DFT results

crystal, case, theory, remark, elastic constant C11 [GPa], elastic constant C22 [GPa], elastic constant C33 [GPa], elastic constant C23 [GPa], elastic constant C13 [GPa], elastic constant C12 [GPa]
"Pca2_1 ZrO₂:(Y,Ge) with 6.25% Y and 3.12% Ge on the cation sublattice and 1.56% charge-compensating V_O on the O sublattice", "fully relaxed (zero stress), one Zr₂₉Y₂GeO₆₃ SQS realization, single ferroelectric domain, Voigt axes 1 ∥ long lattice vector and 3 ∥ P counted from fluorite", HSE06, not checked against measurements, 309, 386, 389, 128, 99, 124